Computed values

Compound; Space group; Functional; Shear elastic modulus [GPa]; Elastic modulus (E) [GPa]
Mn3CrO6; Ia-3; r²SCAN+U; 84; 219
Fe3Ni17Ge4; P-62m; r2SCAN meta-GGA; 71; 190